Calculated properties

r²SCAN run on Cd2GeSiAs4 [I-4] finished: electronic part of the relative permittivity at the r²SCAN level = 12.63
r²SCAN run on zinc gallate (ZnGa₂O₄) [P4₁22, No. 91] finished: volume per atom = 10.2 Å3/atom
r²SCAN run on Hf₃BeB₄C [P6̄m2, No. 187] finished: minimum over directions of the r2SCAN phonon-limited resistivity ρ at 300 K = 6.30 μΩ cm, resistivity anisotropy ρ_max/ρ_min (r2SCAN) = 1.24, Ziman resistivity ρ_e-ph at T = 77 K = 0.57 μΩ cm, phonon-limited temperature coefficient of resistivity α (r2SCAN, 300 K) = 0.486 % per K, Drude relaxation time at 300 K (r2SCAN) = 38.4 fs, ħω_p (r²SCAN) = 4.35 eV
r²SCAN run on Ca2YS3 [P-3m1] finished: density = 3.30 g/cc, formation energy with respect to competing phases = 12 meV/atom, cohesive energy = 5.24 eV per atom, total DOS at the Fermi energy = 0.21 per eV per atom